Task: estimate the PBE0-D3(BJ) result for gaseous Y(nPr)Cl2.
Answer: d(Y-C), centre to ligand 2.287 Å, d(Y-Cl), centre to ligand 2.465 Å, IAO atomic charge at the Y center 1.25 e and Bader charge of the central Y atom 2.07 e